Calculated properties

We ran DFT (r2SCAN) on monoclinic B3WY (P2_1/m) and found that its mean net atomic charge of Y from Bader analysis is 1.52 e, its mean net atomic charge of W from Bader analysis is 0.74 e and its mean net atomic charge of B from Bader analysis is -0.75 e.